- amorphous oxide with a metal composition of In:Ga:Zn = 5:1:3, O atom (of a hydroxyl; neighbours Zn at 1.98 Å (which has 4 O), In at 2.23 Å (6 O); H at 0.980 Å; 0.98 Å from the defect) at interstitial H (charge -1; as a hydroxyl; nearest metals Zn at 2.4 Å, Zn at 2.5 Å, In at 2.7 Å, In at 3.0 Å and Zn at 3.1 Å): r2SCAN (remark: such values missed their lab check; a learned potential made the glass; it may ionize in a larger cell; metals trap two of the electrons, and in HSE06 such forms are almost never as stable as charge +1) ¹⁷O QCC (C_Q) -5.90 MHz, electric field gradient asymmetry parameter 0.25
- amorphous In-Ga oxide (In:Ga = 1:5), O atom (bonded to 3 Ga; 2.65 Å from the defect) at interstitial H (charge -1; as H on metal; nearest metals Ga at 1.5 Å, Ga at 3.0 Å, Ga at 3.0 Å, Ga at 3.2 Å and Ga at 3.3 Å): r2SCAN (remark: such values missed their lab check; a learned potential made the glass; usually not the lowest form at this charge) ¹⁷O QCC (C_Q) 5.61 MHz, electric field gradient asymmetry parameter 0.52
- amorphous oxide with a metal composition of In:Ga:Zn = 1:3:6, O atom (bonded to 4 Zn; 3.01 Å from the defect) at an O vacancy (charge +2; the missing O was bonded to 1 Ga and 2 Zn; nearest metals Zn at 2.3 Å, Zn at 2.4 Å, Ga at 2.5 Å, Zn at 2.9 Å and Ga at 3.0 Å): LAK on r2SCAN geometries (remark: such values missed their lab check; a learned potential made the glass) ¹⁷O QCC (C_Q) 1.98 MHz
- amorphous In-Ga-O with In:Ga = 1:2, O atom (bonded to 3 In and 1 Ga at 1.92 to 2.38 Å), defect-free, quenched sample 3: r2SCAN with semicore states (remark: such values missed their lab check; a learned potential made the glass) ¹⁷O QCC (C_Q) -1.28 MHz
- amorphous In₂O₃ (a-In₂O₃), O atom (bonded to 4 In; 3.07 Å from the defect) at an O vacancy (charge +2; the missing O was bonded to 4 In; nearest metals In at 2.1 Å, In at 2.1 Å, In at 2.6 Å, In at 3.0 Å and In at 3.5 Å): r2SCAN (remark: such values missed their lab check; a learned potential made the glass) ¹⁷O QCC (C_Q) 1.91 MHz, electric field gradient asymmetry parameter 0.38
- amorphous In-Zn-O with In:Zn = 5:1, O atom (bonded to 2 In and 2 Zn; 3.66 Å from the defect) at an O vacancy holding two H (charge 0; as two H on metals; the missing O was bonded to 3 In; nearest metals In at 2.0 Å, In at 2.1 Å, In at 2.2 Å, In at 3.3 Å and Zn at 3.3 Å): HSE06 on r2SCAN geometries (remark: such values missed their lab check; a learned potential made the glass) ¹⁷O QCC (C_Q) 3.56 MHz
- amorphous In-Zn-O with In:Zn = 2:1, O atom (bonded to 2 In and 2 Zn; to 1 In and 2 Zn without the defect; 2.82 Å from the defect) at an O vacancy holding one H (charge -1; as H on metal; the missing O was bonded to 2 In and 1 Zn; nearest metals In at 1.4 Å, In at 2.0 Å, Zn at 3.1 Å, Zn at 3.2 Å and In at 3.7 Å): HSE06 on r2SCAN geometries (remark: such values missed their lab check; a learned potential made the glass; metals trap two of the electrons, and in HSE06 such forms are almost never as stable as charge +1; includes a lasting rearrangement of the glass) ¹⁷O QCC (C_Q) -2.40 MHz
- amorphous In-Ga-Zn oxide (In:Ga:Zn = 3:2:1), O atom (bonded to 4 In; 3.61 Å from the defect) at interstitial H (charge -1; as H on metal; nearest metals In at 1.9 Å, In at 1.9 Å, Zn at 2.3 Å, In at 2.7 Å and Ga at 3.3 Å): r2SCAN (remark: such values missed their lab check; a learned potential made the glass; usually not the lowest form at this charge) ¹⁷O QCC (C_Q) 0.98 MHz, electric field gradient asymmetry parameter 0.76
- amorphous oxide with a metal composition of In:Ga:Zn = 1:1:2, O atom (bonded to 1 In and 2 Ga at 1.87 to 2.11 Å), defect-free, quenched sample 7: LAK on r2SCAN geometries (remark: such values missed their lab check; a learned potential made the glass) ¹⁷O QCC (C_Q) 5.98 MHz
- amorphous Ga-Zn-O with Ga:Zn = 1:5, O atom (bonded to 4 Zn at 1.94 to 2.12 Å), defect-free, quenched sample 6: LAK on r2SCAN geometries (remark: such values missed their lab check; a learned potential made the glass; the sign means little, as η is near 1) ¹⁷O QCC (C_Q) 1.29 MHz
- amorphous Ga-Zn-O with Ga:Zn = 2:1, O atom (bonded to 2 Ga and 1 Zn at 1.84 to 1.94 Å) (the 3rd highest in coupling of 3 such), defect-free, quenched sample 5: r2SCAN with semicore states (remark: such values missed their lab check; a learned potential made the glass) ¹⁷O QCC (C_Q) 3.95 MHz
- amorphous In-Ga-Zn oxide (In:Ga:Zn = 5:1:6), O atom (bonded to 2 In and 2 Zn; 3.61 Å from the defect) at interstitial H (charge +1; as a hydroxyl; nearest metals Zn at 2.4 Å, Ga at 2.5 Å, In at 2.7 Å, In at 2.7 Å and In at 3.0 Å): r2SCAN (remark: such values missed their lab check; a learned potential made the glass; includes a lasting rearrangement of the glass; the sign means little, as η is near 1) ¹⁷O QCC (C_Q) -1.21 MHz, electric field gradient asymmetry parameter 0.96
- amorphous oxide with a metal composition of In:Ga:Zn = 1:4:1, O atom (bonded to 2 Ga and 1 Zn at 1.86 to 2.03 Å), defect-free, quenched sample 6: r2SCAN with semicore states (remark: such values missed their lab check; a learned potential made the glass; the sign means little, as η is near 1) ¹⁷O QCC (C_Q) -5.36 MHz
- amorphous Ga-Zn-O with Ga:Zn = 5:1, O atom (bonded to 2 Ga and 1 Zn; 3.82 Å from the defect) at interstitial H (charge -1; as H on metal; nearest metals Ga at 1.5 Å, Zn at 2.1 Å, Ga at 2.5 Å, Ga at 2.8 Å and Ga at 2.9 Å): LAK on r2SCAN geometries (remark: such values missed their lab check; a learned potential made the glass; usually not the lowest form at this charge) ¹⁷O QCC (C_Q) 5.89 MHz
- amorphous In-Zn-O with In:Zn = 1:5, O atom (bonded to 1 In and 3 Zn; 2.77 Å from the defect) at interstitial H (charge -1; as H on metal; nearest metals Zn at 1.6 Å, Zn at 1.7 Å, Zn at 2.4 Å, Zn at 2.5 Å and In at 3.1 Å): LAK on r2SCAN geometries (remark: such values missed their lab check; a learned potential made the glass; usually not the lowest form at this charge) ¹⁷O QCC (C_Q) 3.24 MHz
- amorphous Ga2O3, O atom (bonded to 3 Ga at 1.88 to 1.95 Å), defect-free, quenched sample 6: LAK on r2SCAN geometries (remark: such values missed their lab check; a learned potential made the glass) ¹⁷O QCC (C_Q) 5.25 MHz